Calculated properties

DFT (r2SCAN) predicts that tetragonal Cd2SnSiAs4 (space group I-4, No. 82) has a formation energy per atom of -0.2 eV atom⁻¹.
MS0 predicts that orthorhombic Cd3HgS3Se (space group Amm2, No. 38) has a formation energy per atom of -0.5 eV atom⁻¹.
SevenNet-l3i5 (machine-learned potential) gives PtNiAl2 (space group I-4m2) a formation energy per atom of -0.8 eV atom⁻¹.
rev-vdW-DF2 gives HfZrSnTe6 (space group P3m1) a formation energy per atom of -0.6 eV atom⁻¹.
SevenNet-0 (machine-learned potential) predicts that monoclinic ZnCd2Al3Bi3Te3 (space group Cm, No. 8) has a formation energy per atom of -0.2 eV atom⁻¹.
MACE-MPA-0 (machine-learned potential) predicts that MgPb2ZnTe4 (space group R3m) has a formation energy per atom of -0.4 eV atom⁻¹.
PET-OMat-S (machine-learned potential) predicts that Lu2TiNbGe2 (space group P-4m2) has a formation energy per atom of -0.7 eV atom⁻¹.
PET-MAD-S 1.6 (machine-learned potential) predicts that hexagonal V4SiSnC2 (space group P-6m2, No. 187) has a formation energy per atom of -0.5 eV atom⁻¹.
SOGGA gives tetragonal PbGe5 (space group P-4m2, No. 115) a formation energy per atom of 0.1 eV atom⁻¹.
MACE-MPA-0 (machine-learned potential) predicts that orthorhombic MoRu3 (space group Pmm2, No. 25) has a formation energy per atom of 0.0 eV atom⁻¹.
SCAN gives orthorhombic HfSi2GeO8 (space group Cmm2, No. 35) (remark: doubtful: it includes the strain energy of another functional's geometry) a formation energy per atom of -2.8 eV atom⁻¹.
MACE-MPA-0 (machine-learned potential) gives Ba2LaNbO6 (space group I4/m) a formation energy per atom of -3.1 eV atom⁻¹.
PET-MAD-S 1.6 (machine-learned potential) predicts that orthorhombic Nb3Mo5 (space group Fmmm, No. 69) has a formation energy per atom of 0.0 eV atom⁻¹.
r2SCAN+rVV10 predicts that tetragonal Ti4W (space group I4/m, No. 87) has a formation energy per atom of 0.0 eV atom⁻¹.
DFT (PBEsol) predicts that MgTaPd6 (space group P4/mmm) has a formation energy per atom of -0.6 eV atom⁻¹.
r2SCAN+rVV10 predicts that ZrTiSn2C4 (space group P3m1) has a formation energy per atom of 0.2 eV atom⁻¹.